Computed values

r²SCAN+rVV10 run on rhombohedral SnGe4STe4 (R3m), (11-20) biaxial strain, ε = +1.5% finished: electron effective mass = 0.24 m0
PBE run on SrPbSn2O6 (I-42m), -1.5% uniaxial strain along [110], other dimensions held finished: electron effective mass = 0.44 m0
LDA run on monoclinic ScInCu2O4 (P2/m), at the lattice parameters of Cu2InAlO4 finished: electron effective mass = 0.67 m0
AM05 run on cubic BiTlCs2F6 (Fm-3m) finished: electron effective mass = 0.48 m0
r²SCAN run on spinel Sn3N4, at 12 GPa finished: electron effective mass = 0.15 m0
PBEsol run on cubic AuCa2N (Fm-3m), at 2.5 GPa (remark: doubtful: the gap is so narrow that the bands may be inverted) finished: electron effective mass = 0.13 m0
PBE run on rhombohedral ordered MgS0.8Se0.2 (R3m) finished: electron effective mass = 0.25 m0
PBEsol run on MoTe2, atomically thin sheet (remark: doubtful) finished: electron effective mass = 0.57 m0
LDA run on trigonal Sn2GeSeTe2 (P3m1), under biaxial strain of +1% in the (0001) plane, other dimensions fixed (remark: doubtful: the gap is so narrow that the bands may be inverted) finished: electron effective mass = 0.13 m0
AM05 run on orthorhombic InSc6N7 (Immm), under uniaxial strain of -1.5% in the [010] direction (remark: doubtful: the gap is so narrow that the bands may be inverted) finished: electron effective mass = 0.26 m0
MS2 run on rhombohedral GaInSc2Se6 (R3) finished: electron effective mass = 0.28 m0
r²SCAN run on trigonal Zn2CdMg3Se6 (P3m1), at the lattice parameters of Mg3CdZn2S6 finished: electron effective mass = 0.18 m0